Q: What does r2SCAN+rVV10 give for tetragonal (P42/nmc) Hf0.5Zr0.5O2 with Sn on 6.25% of the cation sites and uncompensated vacancies on 1.56% of the O sites (stress-free, one quasi-random Hf15Zr15Sn2O63 cell) (remark: this method missed its lab check)?
A: The energy relative to the polar Pca21 phase is 38.0 meV per formula unit.

Q: What does DFT-LDA give for antipolar Pbca HfO2 co-doped with 12.5% Y on the cation sublattice and 6.25% F on the anion sublattice (no applied stress, one SQS realization with cell contents Hf28Y4O60F4) (remark: not checked against measurements)?
A: The energy relative to the polar Pca21 phase is -13.6 meV per formula unit.

Q: What does r2SCAN meta-GGA give for monoclinic (P21/c) HfO2 with Al on 12.5% of the cation sites and compensating vacancies on 3.12% of the O sites, with the dopants filling adjacent cation planes in turn, normal to the polar phase's a axis (Hf28Al4O62 cell at its equilibrium lattice parameters) (remark: not checked against measurements)?
A: The energy relative to the polar Pca21 phase is -69.5 meV per formula unit.

Q: What does DFT (PBEsol) give for (La, W) co-doped monoclinic HfO2 (P21/c) with 12.5% La and 6.25% W on the cation sites (no applied stress, one SQS realization with cell contents Hf26La4W2O64) (remark: not checked against measurements; the monoclinic phase is strongly distorted)?
A: The energy relative to the polar Pca21 phase is -36.8 meV per formula unit.

Q: What does r2SCAN meta-GGA give for antipolar orthorhombic Pbca ZrO2 with cation fractions of 3.12% scandium and 3.12% niobium (no applied stress, one SQS realization with cell contents Zr30ScNbO64) (remark: not checked against measurements)?
A: The energy relative to the polar Pca21 phase is -9.5 meV per formula unit.

Q: What does DFT (PBEsol) give for In/Nb co-doped tetragonal HfO2 (P42/nmc) with 6.25% In and 6.25% Nb on the cation sites (no applied stress, one SQS realization with cell contents Hf28In2Nb2O64) (remark: the same calculation in r2SCAN+rVV10 missed its lab check; the tetragonal cell is distorted, and is tetragonal only on average)?
A: The energy relative to the polar Pca21 phase is 59.5 meV per formula unit.

Q: What does DFT (PBEsol) give for In-doped tetragonal (P42/nmc) ZrO2 with In on 6.25% of cation sites and compensating vacancies on 1.56% of O sites (no applied stress, one SQS realization with cell contents Zr30In2O63) (remark: the same calculation in r2SCAN+rVV10 missed its lab check)?
A: The energy relative to the polar Pca21 phase is 12.8 meV per formula unit.

Task: estimate the HSE06 on r2SCAN+rVV10 geometries result for C-doped m-ZrO2 (P21/c), 6.25 cat% C (no applied stress, one SQS realization with cell contents Zr30C2O64) (remark: not checked against measurements).
Answer: energy relative to the polar Pca21 phase -68.6 meV per formula unit

Task: estimate the r2SCAN meta-GGA result for tetragonal (P42/nmc) HfO2 with Yb on 18.8% of the cation sites and compensating vacancies on 4.69% of the O sites (stress-free, one quasi-random Hf26Yb6O61 cell) (remark: the same calculation in r2SCAN+rVV10 missed its lab check; the polar phase is strongly distorted; a more distorted form of the stress-free polar phase is lower; the tetragonal cell is distorted, and is tetragonal only on average; nearer to cubic than to tetragonal).
Answer: energy relative to the polar Pca21 phase -33.9 meV per formula unit

Q: What does DFT-LDA give for monoclinic (P21/c) HfO2 with V on 12.5% of the cation sites and N on 6.25% of the anion sites (stress-free, one quasi-random Hf28V4O60N4 cell) (remark: not checked against measurements)?
A: The energy relative to the polar Pca21 phase is -44.1 meV per formula unit.

Task: estimate the DFT (PBEsol) result for Ba-doped tetragonal (P42/nmc) ZrO2 with Ba on 3.12% of cation sites and compensating vacancies on 1.56% of O sites (no applied stress, one SQS realization with cell contents Zr31BaO63) (remark: the same calculation in r2SCAN+rVV10 missed its lab check).
Answer: energy relative to the polar Pca21 phase 25.3 meV per formula unit

Task: estimate the DFT (PBEsol) result for Sr-doped tetragonal (P42/nmc) Hf0.5Zr0.5O2 with Sr on 9.38% of cation sites and compensating vacancies on 4.69% of O sites (no applied stress, one SQS realization with cell contents Zr15Hf14Sr3O61) (remark: the same calculation in r2SCAN+rVV10 missed its lab check; the tetragonal cell is distorted, and is tetragonal only on average; nearer to cubic than to tetragonal).
Answer: energy relative to the polar Pca21 phase -43.8 meV per formula unit

Task: estimate the r2SCAN meta-GGA result for monoclinic (P21/c) HfO2 with Lu on 6.25% of the cation sites and Nb on 6.25% of the cation sites (stress-free, one quasi-random Hf28Lu2Nb2O64 cell) (remark: not checked against measurements).
Answer: energy relative to the polar Pca21 phase -56.2 meV per formula unit

Task: estimate the r2SCAN+rVV10 result for antipolar orthorhombic (Pbca) Hf0.5Zr0.5O2 with Ge on 9.38% of the cation sites (stress-free, one quasi-random Zr15Hf14Ge3O64 cell) (remark: not checked against measurements).
Answer: energy relative to the polar Pca21 phase 34.9 meV per formula unit

Task: estimate the DFT (PBEsol) result for antipolar Pbca HfO2 co-doped with 12.5% Gd and 6.25% Ti on the cation sublattice and charge-compensated by 3.12% vacancies on the O sublattice (no applied stress, one SQS realization with cell contents Hf26Gd4Ti2O62) (remark: not checked against measurements; the polar phase is strongly distorted).
Answer: energy relative to the polar Pca21 phase -10.3 meV per formula unit

Task: estimate the DFT-LDA result for tetragonal (P42/nmc) ZrO2 with Y on 12.5% of the cation sites and compensating vacancies on 3.12% of the O sites, with the dopants filling adjacent cation planes in turn, normal to the polar phase's b axis (stress-free, Zr28Y4O62 cell) (remark: the same calculation in r2SCAN+rVV10 missed its lab check; the polar phase is strongly distorted).
Answer: energy relative to the polar Pca21 phase -35.6 meV per formula unit